| compound | symmetry | system | functional | remark | result |
|---|---|---|---|---|---|
| fluorinated monoclinic HfO₂(1̄11) with 18.3 × 10¹⁴ F atoms/cm² | - | one impact of a neutral 25 eV Br atom, incident along the surface normal, on a trajectory passing 1.14 Å from the F atom 1.0 Å above the top and 1.30 Å from the Hf atom 0.5 Å below the top, substrate at 0 K, at the moment of maximum force on the projectile | RPBE on r²SCAN geometries | not checked against measurements; one trajectory, not a mean | potential energy with respect to the substrate at rest and the projectile at infinite separation 12.42 eV |
| monoclinic ZrO₂ | P2₁/c, #14 | zirconium-site niobium complexed with oxygen-site chlorine, charge -1, spin 1/2, on the O site with 3 Zr at a mean 2.09 Å, about C1 symmetry, nucleus: Zr with 7 O at 2.06 to 2.30 Å, 3.4 Å from the atom with the most spin | r²SCAN on HSE06 geometries | - | spin density integrated over the atom's Voronoi cell 0.002 electrons |
| gaseous BH(NEtMe) | - | name: (ethylmethylamido)hydridoboron | G0W0@ωB97X-D3(BJ)//ωB97X-D3(BJ) | not checked against measurements | vertical ionization energy from occupied level 7 (counted from the HOMO, degenerate levels as one) 13.6 eV; vertical ionization energy from occupied level 8 (counted from the HOMO, degenerate levels as one) 14.1 eV; vertical ionization energy from occupied level 9 (counted from the HOMO, degenerate levels as one) 14.4 eV; vertical ionization energy from occupied level 10 (counted from the HOMO, degenerate levels as one) 15.1 eV; vertical ionization energy from occupied level 11 (counted from the HOMO, degenerate levels as one) 15.5 eV; vertical ionization energy from occupied level 12 (counted from the HOMO, degenerate levels as one) 16.3 eV |
| alpha-Al2O3 | R-3c | Hf on Al's site next to Zr on Al's site, charge +1, spin 1/2, about C3 symmetry, nucleus: Hf with 6 O at 2.00 to 2.13 Å, part of the defect, 2.75 Å from the atom with the most spin | r²SCAN on HSE06 geometries | hardly checked against measurements for such a metal; the orbital term is left out, and may be large; the isotropic part lacks core polarization | isotropic hyperfine coupling constant of ¹⁷⁷Hf 1.79 MHz; axial part (A∥ − A_iso)/2 of the ¹⁷⁷Hf hyperfine tensor 3.27 MHz |
| reaction Ti(N(CH3)2)2Cl2* → Ti(N(CH3)2)Cl2* + N(CH3)2* on Si-terminated C54-TiSi2(111) precovered with 7.3 CH3 per nm² | - | surface cell area 1.36 nm² | rev-vdW-DF2 | this method missed its lab check on clean surfaces' barriers; the layer has a lower arrangement that the search missed; the surface itself rearranges; counts from the reactant's rearranged layer; the top may be too high, as its layer is in a higher form than the reactant's; may include a further rebuilding of the surface; a lower path, on which other bonds change too, may exist; it binds differently on the clean surface | difference in gas-referenced transition-state energy between the covered and clean surfaces (covered − clean) 4.25 eV |
| aqueous oxidation of the Si-Si bond of SiH(OSiH3)2-SiH3 (a cluster model of silicon's native oxide) by H2O2 with F⁻ | - | multi-step oxidation pathway, 3 extra explicit waters, 1 mol L⁻¹ pre-associated etchant | ωB97M-V/SMD//B3LYP-D4 | this method missed its lab check | ΔEel(separated reactants → reactant complex) -26.2 kJ/mol; ΔE_elec of TS1 (Si–O formation, H transfer) vs. separated reactants -12.8 kJ/mol; ΔEel(separated reactants → intermediate adduct) -17.9 kJ/mol; electronic energy of the second transition state relative to the separated reactants (Si-O forms, Si-Si breaks and O-O breaks) 19.5 kJ/mol; relative electronic energy of the product complex (separated reactants set to zero) -578.0 kJ/mol |
| the reaction cyclo[C(CH3)(SiCl)CHCHCHCH]* → cyclo[C(CH3)(Si)CHCHCHCH]* + Cl* on Si-terminated ZrSi2(021) (axes c < a < b) | - | - | optB88-vdW//rev-vdW-DF2 | not checked against measurements | reaction energy E_rxn, non-interacting separate adsorbates -0.88 eV |
| wurtzite BeO | P6₃mc, #186 | hydrogen interstitial defect, spin state with total moment 0 μB for defect charge +1 and 1 μB for defect charge 0, metastable form of the defect at charge +1 | DFT-r2SCAN | one charge is never the lowest (negative U); other motions may carry the capture; one vibration describes it poorly; from an extrapolated curve; such barriers missed their lab check, and real ones can be far lower | Marcus-theory energy barrier to hole capture, initial charge 0 0.05 eV |
| 2H-WSe2 | P63/mmc | Mo on W's site next to interstitial H, 2H polytype, at the measured lattice, charge +1, atom: Se with 2 W at 2.52 Å and 1 Mo at 2.53 Å, 2.5 Å from the defect | DFT-r2SCAN | - | ground-state Bader charge of Se -0.51 e; change in Se Bader charge relative to the perfect crystal 0.03 e |
| gas-phase dissociation TiF3(NMe2) → TiF2(NMe2) + F | - | - | CCSD(T)//ωB97X-D3(BJ) | not checked against measurements; some of this molecule's thresholds have a large triples correction | 0 K bond dissociation energy 5.94 eV |
| amorphous In-Ga-Zn oxide (In:Ga:Zn = 1:4:1) | - | Zn atom (bonded to 4 O; 3.76 Å from the defect) at an O vacancy holding one H (charge -1; as H on metal; the missing O was bonded to 1 In, 1 Ga and 1 Zn; nearest metals Ga at 1.5 Å, In at 1.8 Å, Zn at 2.3 Å, In at 3.4 Å and Ga at 3.6 Å) | DFT-r2SCAN | such values missed their lab check; a learned potential made the glass; metals trap two of the electrons, and in HSE06 such forms are almost never as stable as charge +1; the sign means little, as η is near 1 | ⁶⁷Zn quadrupole coupling constant (C_Q) 21.5 MHz; ηQ 0.93 |
| Os | P6₃/mmc, #194 | free-standing (0001) slab, 0.65 nm thick,, 3 atomic layers thick, top surface covered by an ordered chlorine overlayer at 7.7 atoms nm⁻², T = 300 K, current ∥ [11̄00] | PBEsol on rescaled r²SCAN geometries | not checked against measurements; the adsorbed atoms are so close that they probably repel and overlap | width-normalized ballistic conductance at ΔEF = -0.2 eV 10.9 G₀/nm; width-normalized ballistic conductance at ΔEF = -0.1 eV 10.6 G₀/nm; width-normalized ballistic conductance at ΔEF = +0.1 eV 10.1 G₀/nm; width-normalized ballistic conductance at ΔEF = +0.2 eV 10.1 G₀/nm |
| initially bare TiN(100), after adding 8.4 O per nm² | - | one impact of a neutral 25 eV Ar atom, incident along the normal, on a line that passes 1.91 Å from O 0.2 Å above the top and 0.89 Å from N 2.0 Å below the top, slab at 0 K | r²SCAN molecular dynamics | one trajectory, not a mean | final KE of the retained atoms (t = 393 fs) 3.94 eV; ΔE_pot(t_end = 393 fs) 7.48 eV; energy dissipated by the damping representing the surrounding solid by the end of the 393 fs run 12.05 eV |
| clean Pt(111) | - | surface Pt atom (bonded to 2 H and 9 Pt; 0.1 Å above the adsorbate-free surface's top heavy atom) beside reacted SiH4 (split into SiH (on Pt) and 3 × H (on Pt)), surface coverage 0.94 nm⁻² | RPBE ΔSCF on r²SCAN+rVV10 geometries | its lab check passed, but had no case like this; other products may be lower | BE(Pt 4f7/2) relative to the Fermi edge with single-line experimental calibration 71.00 eV; binding energy offset of the platinum 4f7/2 photoemission peak from the substrate's own peak -0.07 eV |
| hydroxylated α-cristobalite SiO₂(101) (single silanols, 4.9 OH/nm²) | - | adsorbed product of the step O-Mn(EtCp)* + H2S → O-Mn(SH)* + EtCpH (earlier: Mn(EtCp)2 binds at O-H and loses EtCp as EtCpH), surface coverage 0.61 nm⁻² | r²SCAN on r²SCAN+rVV10 geometries | the product may have lower forms | ΔVL on adsorption with respect to the adsorbate-free substrate 0.23 eV |
| single water molecule introduced into a-Ga₂O₃ (remaining whole or reacting to form two -OH groups) | - | averaged over sites on void surfaces, EF at the CBM, vs H₂O(g) | DFT-r2SCAN | a learned potential made the glass; not checked against measurements, and a related check on crystals missed; without dispersion | formation energy for the two-OH form at charge 0 -1.06 eV; formation energy of the undissociated molecule at charge 0 -0.64 eV |
| wurtzite AlN | P63mc | S on N's site next to a vacancy of Al, net spin 1 μB at charge -1 and 0 μB at charge -2 | DFT-r2SCAN | such values missed their lab check | lattice relaxation energy in charge state -1, starting from the relaxed structure of charge state -2 0.55 eV; Huang–Rhys factor in charge state -1, starting from the geometry of charge state -2 8.4; effective phonon energy ħΩ in charge state -1, along the -1/-2 configuration coordinate 52 meV; lattice relaxation energy in charge state -2, starting from the relaxed structure of charge state -1 0.75 eV; Huang–Rhys factor in charge state -2, starting from the geometry of charge state -1 11; effective phonon energy ħΩ in charge state -2, along the -1/-2 configuration coordinate 59 meV |
| In-Ga-Zn oxide (amorphous, 4:1:1 metal atomic ratio) | - | O atom (neighbours Zn at 2.02 Å (which has 5 O), Zn at 2.03 Å (5 O), In at 2.11 Å (5 O), In at 2.26 Å (6 O)), quenched, defect-free, sample ID 7, 1 eV broadening applied, energy calibrant: measured ZnO peak | LAK with a full core hole on r²SCAN geometries | not checked against measurements; a learned potential made the glass | O K-edge absorption cross section at the 1st of 3 peaks 1.00 Mb; peak absorption cross section at the oxygen K edge (2nd peak out of 3) 0.74 Mb; O K-edge XANES intensity at the top of peak 3 of 3 (as a cross section) 0.72 Mb |
| amorphous phase of InGaZnO₄ (3 K/ps quench) | - | O atom (bonded to 1 In, 1 Ga and 2 Zn; 3.63 Å from the defect) at an O vacancy holding one H (charge -1; as H on metal; the missing O was bonded to 1 In, 1 Ga and 1 Zn; nearest metals Zn at 1.7 Å, In at 2.0 Å, Ga at 2.6 Å, Ga at 3.4 Å and Ga at 3.6 Å) | HSE06 on r²SCAN geometries | such values missed their lab check; a learned potential made the glass; metals trap two of the electrons, and in HSE06 such forms are almost never as stable as charge +1 | C_Q(¹⁷O) 2.12 MHz |
| oxidative addition Ir(acac)(cod)(g) + SiH₂Cl₂(g) → IrH(SiHCl₂)(acac)(cod)(g) | - | acac: acetylacetonate, cod: 1,5-cyclooctadiene | transition-state theory with Eckart tunneling on PBE0-D3(BJ)//ωB97X-D3(BJ) | the same calculation in ωB97M-V missed its lab check on rates; overstated, as the saddle lies below the reactants; may be far slower at low pressure | log₁₀ of the rate coefficient in cm³ molecule⁻¹ s⁻¹ at 100 °C in the high-pressure limit -15.9; log₁₀ of the rate coefficient in cm³ molecule⁻¹ s⁻¹ at 200 °C in the high-pressure limit -15.9; log₁₀ of the rate coefficient in cm³ molecule⁻¹ s⁻¹ at 300 °C in the high-pressure limit -15.9; log₁₀ of the rate coefficient in cm³ molecule⁻¹ s⁻¹ at 400 °C in the high-pressure limit -15.8 |
| second intermediate in the aqueous oxidation of the Ge-Si bond of Ge(OH)3-SiH3 (a cluster model of SiGe) by H2O2 with NH3 | - | 3 further explicit waters, etchant at 1 mol/L, its parts already together, multistep oxidation; at this point: with the bond broken and nothing in its place | ωB97M-V/SMD//B3LYP-D4 | - | central Ge atomic charge (IAO) 0.79 e; intrinsic atomic orbital (IAO) charge of the departing silicon 1.02 e |
| rutile GeO2 | P42/mnm | Al on Ge's site next to N on O's site, charge +1, spin 1/2, about C1 symmetry, nucleus: O with 2 Ge at 1.85 to 1.87 Å and 1 Al at 1.92 Å, 2.39 Å from the atom with the most spin | r²SCAN on HSE06 geometries | this charge is never the stable one; in a test radical the isotropic part was over 25% off the all-electron value | ¹⁷O Fermi contact term -14.3 MHz; ¹⁷O dipolar hyperfine coupling T (A∥ = a_iso + 2T) -14.1 MHz |
| CH₃CH₂O(ads) on Ru(0001) (1.9 CH3C5H4/nm² preadsorbed) | - | surface cell area 1.59 nm² | rev-vdW-DF2 | this method missed its lab check on clean surfaces; the clean surface's cell may differ in width | E_ads − E_ads(clean surface), positive if weaker 0.11 eV |
| CH₂OH* → CH₂* + OH* on D0₂₃ ZrAl₃(110) (Al-terminated) | - | - | harmonic transition-state theory on optB88-vdW//rev-vdW-DF2 | the same calculation in rev-vdW-DF2 missed its lab check on barriers | log10(k1/s⁻¹), forward step, T = 200 °C 7.2; log10(k1/s⁻¹), forward step, T = 300 °C 8.3; log10(k1/s⁻¹), forward step, T = 400 °C 9.1; log10(k_rev/s⁻¹) at 300 °C, per site at unit coverages -8.9 |
| HfSiO4 | I41/amd | Al on Si's site next to Ti on Hf's site, charge +1, spin 1, about C1 symmetry, nucleus: Ti with 8 O at 1.94 to 2.35 Å, part of the defect, 4.49 Å from the atom with the most spin | PBEsol on HSE06 geometries | transition-metal guests' couplings missed their lab check; the orbital term is left out, and may be large | dipolar hyperfine constant T for ⁴⁷Ti (A∥ = a_iso + 2T) 0.04 MHz |
| reaction Mo(CH2CHCHCH2)3(g) + 2 (CH3)3CNH2(g) → Mo(s) + 2 CH3C(CH2)CH3(g) + 4 CH3CHCH2(g) + N2(g) | - | - | rev-vdW-DF2 | this method missed its lab check, putting depositions too far uphill | electronic reaction energy ΔEr 0.48 eV; reaction Gibbs energy at 200 °C with all gaseous species at partial pressures of 1 bar -3.53 eV; reaction Gibbs energy at 300 °C with all gaseous species at partial pressures of 1 bar -4.29 eV; reaction Gibbs energy at 400 °C with all gaseous species at partial pressures of 1 bar -5.05 eV |
| fluorinated (111) face of bixbyite-structured Y₂O₃ carrying 3.1 bridging fluorine atoms per square nanometer | - | O atom (in C5H7O2; bonded to C, and to 2 Y of the surface) of reacted acetylacetone (enol) (split into C5H7O2 (on Y) and H (on O)), surface coverage 0.52 nm⁻² | PBEsol ΔSCF on r²SCAN+rVV10 geometries | its lab check passed, but had no case like this; other products may be lower | O 1s core-level binding energy (CLBE, from the surface's pre-adsorption vacuum level, aligned to one measured peak) 536.57 eV; binding energy offset of the oxygen 1s photoemission peak from the substrate's own peak 2.35 eV |
| H-covered AlN(0001) | - | neutral P atom on N's site, H atop 3 of 4 outermost atoms, 1.00 nm² lateral cell | HSE06-D3(BJ)//r²SCAN+rVV10 | includes a rearrangement of the surface; its k-points omit Γ, so the gap may be too wide | theoretical E_gap (slab with surface states), P in the second atomic layer 4.72 eV; highest occupied state of the slab with P in the second atomic layer, with respect to vacuum -8.11 eV; slab LUMO energy with P in the second atomic layer, vacuum-referenced -3.39 eV; theoretical slab HOMO–LUMO gap, P in the 6th layer 4.76 eV; highest occupied level of the slab (with P in the sixth atomic layer, relative to vacuum) -8.65 eV; lowest unoccupied level of the slab (with P in the sixth atomic layer, relative to vacuum) -3.89 eV |
| bare GaAs(110) | - | C atom (in C6H14N; bonded to H, N and 2 C; one of 2 alike) of the adsorbed product of the step SiH3(NiPr2) → SiH3* + NiPr2*, coverage 0.74 per nm² | PBEsol ΔSCF on r²SCAN+rVV10 geometries | its lab check passed, but had no case like this; the product may have lower forms | C 1s core-level binding energy (CLBE, from the surface's pre-adsorption vacuum level, aligned to one measured peak) 289.85 eV |
| pre-reactive complex for the protonolysis reaction MoCl₄ + CH₃CH₂OH → Mo(CH₃CH₂O)Cl₃ + HCl in the gas phase | - | multiplicity = 3 | PBE0-D3(BJ)//ωB97X-D3(BJ) | not checked against measurements | relative enthalpy ΔH at 298 K (isolated reactants taken as zero) -74.6 kJ/mol |
| p(2×1)-O/W(110) (0.5 ML, threefold hollow) | - | O atom (in O2Ru; bonded to Ru, and to 3 W of the surface) of reacted RuO4 (split into O2Ru (on W) and 2 × O (on W)), surface coverage 0.88 nm⁻² | r²SCAN ΔSCF on r²SCAN+rVV10 geometries | not checked against measurements; other products may be lower | ΔBE(O 1s) vs. O bonded to Ru in RuO₄(g) (adsorbate-free surface work function Φ added) -3.63 eV; O 1s BE shift, initial-state part (adsorbate-free surface WF added, reference: O bonded to Ru in gas-phase RuO₄) -0.82 eV; O 1s BE shift due to final-state effects, referenced to O bound to Ru in RuO₄ vapor (WF of the adsorbate-free surface added to the BE) -2.81 eV |
| clean Si(100)-p(2×2) with buckled dimers | - | C atom (in C12H29N3Ta; bonded to 2 H, N and C; one of 4 alike) of reacted Ta(NtBu)(NEt2)3 (split into C12H29N3Ta (on Si) and C4H10N (on Si)), surface coverage 0.42 nm⁻² | PBEsol ΔSCF on r²SCAN+rVV10 geometries | not checked against measurements; other products may be lower | core-level C 1s binding-energy shift (relative to C bonded to 2 H, N and C in gaseous Ta(NtBu)(NEt2)3, a mean over 6 such atoms) 0.51 eV |